First-principles data

DLPNO-CCSD(T)/CBS//B3LYP-D4 plus ωB97M-V/SMD solvation predicts that Si nitride Si-N scission by HF (Si(OH)<sub>3</sub>-NHSiH<sub>3</sub> cluster, aqueous phase) (microsolvated by 3 extra waters, 1 mol/L etchant, associative route) (remark: this method missed its lab check; ωB97M-V's Si-N barriers are far below those from measured etch rates) has an overall free-energy barrier ΔG‡ (25 °C, largest climb from the reactants or any earlier minimum) of 53.7 kJ/mol and a log10 of the per-bond transition state theory rate in s⁻¹ at 25 °C in 1 M etchant of 3.4. r²SCAN+rVV10 gives the reaction SiMe2(tBu)(NMe2) → C8H20NSi* + H* (by C-H scission; SiMe2(tBu)(NMe2) = (tert-butyl)(dimethylamino)dimethylsilane) on clean (111) facet of Cu (in-plane cell area 0.88 nm²) (remark: not checked against measurements) a ΔE<sub>rxn</sub> (separated reactants → adsorbed products) of -0.26 eV. HSE06 on r²SCAN+rVV10 geometries predicts that perovskite SrTiO3 with 1 La for Sr and 1 Na for Sr in 8 formula units (lowest arrangement found, stress-free, space group C2) (remark: not checked against measurements) has a computed band-gap energy of 3.57 eV. LAK ΔSCF on r²SCAN geometries gives an O atom (neighbours Ga at 1.83 Å (which has 4 O), Zn at 2.04 Å (4 O), In at 2.13 Å (5 O), Zn at 2.32 Å (4 O); 2.01 Å from the defect) at an O vacancy (charge +2; the missing O was bonded to 1 In, 1 Ga and 2 Zn; nearest metals Zn at 1.9 Å, In at 2.4 Å, Zn at 2.8 Å, Ga at 2.8 Å and Ga at 3.6 Å) in amorphous In-Ga-Zn-O (In:Ga:Zn = 2:1:1) (remark: not checked against measurements; a learned potential made the glass; includes a lasting rearrangement of the glass; without the cell's charged background, about 0.2 eV higher per unit of positive charge) an O 1s core-level shift (CLS) from the mean O binding energy in the pristine film of 0.83 eV. r²SCAN+rVV10 gives polar orthorhombic (Pca21) HfO2 with Y on 12.5% of the cation sites and compensating vacancies on 3.12% of the O sites, with the dopants filling adjacent cation planes in turn, normal to the polar phase's c axis (stress-free, Hf28Y4O62 cell) (remark: a more distorted form of the stress-free polar phase is lower) a crystal volume per cation-sublattice site of 33.78 Å³ and a mean polar displacement of the anions from their fluorite sites of 0.246 angstrom. transition-state theory on rev-vdW-DF2//r²SCAN+rVV10 gives the reaction Mo(NtBu)2(NMe2)2 → Mo(NtBu)2(NMe2)* + NMe2* (Mo(NtBu)2(NMe2)2 = bis(tert-butylimido)bis(dimethylamido)molybdenum) at a full inhibitor layer of acetylacetone (enol) (bound by Hacac → C5H7O2* + ½ H2; 3.3 per nm²), less one molecule per cell, on clean (110) facet of Mo (1.54 nm² supercell, gas pressure 10 Pa) (remark: not checked against measurements; with estimated vibrations) a k<sub>B</sub> T² d ln k/dT for the reaction from the adsorbed state at 250 °C of 1.69 eV, a decadic logarithm of the rate coefficient in s⁻¹ for reaction out of the adsorbed state at 250 °C of -7.8 and a log10(r<sub>fwd</sub> / s⁻¹) per site at 250 °C, reverse reaction neglected of -17.0. r2SCAN meta-GGA gives As on Si's site next to Ge on Si's site in alpha-quartz SiO2 [P3221] (charge -1) an O Bader charge (one atom, 4.6 Å from the defect center) of -1.63 e. ωB97M-V//ωB97X-D3(BJ) gives gaseous Fe(acac)⁺ (cation of: (acetylacetonato)iron) a spin degeneracy of the electronic ground state of 5. HSE06 hybrid DFT predicts that the O-site N dopant in low-density a-InGaZnO<sub>4</sub> (5.24 g/cc) (avg. over sites) (remark: a learned potential made the glass; not checked against measurements, and a related check on crystals missed) has a (1+/1-) CTL above the VBM of 1.46 eV. rev-vdW-DF2 gives the reaction Cu(CF3C(O)CC(CF3)O)* → Cu* + CF3C(O)CC(CF3)O* on Al-terminated θ-CuAl2(001) (remark: this method puts whole depositions too far uphill; the surface itself rearranges) an energy of reaction with all species adsorbed separately of -0.29 eV. r²SCAN+rVV10 on rescaled rev-vdW-DF2 geometries predicts that substitutional Ni at the Si site 4.2 Å below the Ru/Si-terminated CsCl-type RuSi(110) surface (remark: the same calculation in rev-vdW-DF2 missed its lab check on pure metals) has a substitutional incorporation energy of Ni from its ferromagnetic elemental solid, with the displaced Si placed in solid Si of 1.47 eV. CCSD(T)//ωB97X-D3(BJ) gives the process SbOF<sub>3</sub>(g) + e⁻ → SbOF<sub>2</sub>(g) + F⁺(g) + 2e⁻ (remark: not checked against measurements) a 0 K thermochemical threshold energy of 21.33 eV.